{"compound": "NiO₄Ta", "space_group": "I4₁md, tetragonal", "system": "Hᵢ⁰ center, calculated in a cell of 36 atoms", "method": "HSE06", "remark": "doubtful: the run may have ended in a false, metastable or unconverged electronic or spin state", "computed HOMO-LUMO gap [eV]": 0.000}